## gaseous Ta(NMe2)4, name: tetrakis(dimethylamido)tantalum
ωB97M-V//ωB97X-D3(BJ) results
contribution of tantalum 5d atomic orbitals to the molecular orbital that loses an electron on vertical ionization: 89 %
contribution of carbon 2p atomic orbitals to the molecular orbital that loses an electron on vertical ionization: 6 %
√⟨r²⟩ of the orbital emptied upon vertical ionization: 1.5 angstrom

## SiH on the silicon-terminated (021) surface of C49-phase TiSi2 (lattice parameters a < c < b)
r2SCAN+rVV10//rev-vdW-DF2 results
remark: the same calculation in rev-vdW-DF2 missed its lab check
ΔE_form (ref. SiH4(g) and H2(g)): -0.69 eV

## CCl4 on α-cristobalite SiO2(101) with 4.9 single silanols per nm², molecularly adsorbed at 0.61 per nm²
RPBE-D3//r2SCAN+rVV10 results
remark: the same calculation in r2SCAN+rVV10 missed its lab check
Ead (negative values indicate attraction to the surface): -0.33 eV

## tetragonal (P42/nmc) HfO2 with Gd on 6.25% of the cation sites and Ta on 6.25% of the cation sites, stress-free, one quasi-random Hf28Gd2Ta2O64 cell
r2SCAN+rVV10 results
remark: the tetragonal cell is distorted, and is tetragonal only on average
effective coordination of Gd atoms: 7.7
average bond distance of Gd to its bonded neighbors: 2.337 angstrom
effective coordination of Hf atoms: 6.6
average bond distance of Hf to its bonded neighbors: 2.134 angstrom
effective coordination of Ta atoms: 5.3
average bond distance of Ta to its bonded neighbors: 1.975 angstrom

## amorphous HfO2, one Kr atom, at one cell's bottleneck, centred 1.18 Å from the nearest atom of the undisturbed glass, closest contact Kr to O 2.43 Å, at the transition state
r2SCAN+rVV10 results
remark: a learned potential made the glass; bonds of the glass change; the gas only turns or shifts at the saddle; the barrier is only a lower bound for its path; a lower path may be missing
guest harm. vib. freq. (highest, glass fixed): 260 cm⁻¹
harmonic vibrational frequency of the guest's 2nd highest mode with the glass atoms frozen: 180 cm⁻¹

## isolated neutral Mn–La diatomic system, lowest electronic state found, positive when La carries the partial positive charge
scalar-relativistic r2SCAN results
electric dipole moment at an internuclear distance of 0.3 Å: 2.69 D
electric dipole moment at an internuclear distance of 0.35 Å: 1.07 D
electric dipole moment at an internuclear distance of 0.4 Å: 0.26 D
electric dipole moment at an internuclear distance of 0.45 Å: 0.13 D
electric dipole moment at an internuclear distance of 0.5 Å: -0.46 D
electric dipole moment at an internuclear distance of 0.6 Å: 0.83 D

## rock salt AlN with Yb on 16.7% of the cation sites, stress-free, one quasi-random Al40Yb8N48 cell
r2SCAN+rVV10 results
remark: not checked against measurements
cell parameter a: 4.200 angstrom

## gas-phase reaction Mg(OtBu)2 + H2O → Mg(OH)(OtBu) + tBuOH
PBE0-D3(BJ) results
remark: not checked against measurements
ΔrH(298 K): 2.3 kJ/mol
ΔS of reaction at T = 298 K and p = 1 bar: 31 J/(mol K)

## F on O's site in amorphous InGaZnO4, at an O site originally bonded to Ga at 1.91 Å, In at 2.14 Å, In at 2.26 Å, In at 2.33 Å, Fermi level at the conduction band minimum, against ½F2 and ½O2
DFT (r2SCAN) results
remark: a learned potential made the glass; not checked against measurements; one site in one model
ΔEf (charge +1): -1.10 eV
ΔEf (charge -1): 1.43 eV

## H-terminated Si(100)-(2×1), one H per surface dimer atom, reaction AcOH → OAc* + H* (by O-H scission, opening one of the surface's Si-Si bonds; AcOH = acetic acid), supercell area 1.18 nm², p_gas = 10 Pa
transition-state theory on rev-vdW-DF2//r2SCAN+rVV10 results
remark: this method missed its lab check on sticking probabilities; with estimated vibrations
log10 of the rate constant from the adsorbed state in s⁻¹ at 250 °C: -1.5

## adsorbed H atom on H-precovered Mo(110), precoverage 9.1 × 10¹⁴ cm⁻², lateral cell area: 1.75 nm²
rev-vdW-DF2 results
d(H_ads–Mo_surf), shortest: 1.91 angstrom

## amorphous ZrO2 on amorphous SiO2, O atom (bonded to 1 Si at 1.59 Å and 1 Zr at 2.07 Å with an angle of 127°; 0.5 Å into the amorphous ZrO2 from the interface) in a stack
PBEsol ΔSCF on HSE06 geometries results
remark: atoms' shifts narrowly missed their lab check; one small model of the interface
O 1s BE shift (reference: mean peak position inside the amorphous ZrO2 film): 0.23 eV
O 1s XPS shift (initial-state part, referenced to the average peak position inside the amorphous ZrO2 film): -0.52 eV
core-hole screening contribution to the O 1s shift with respect to the average line in the interior of the amorphous ZrO2: 0.75 eV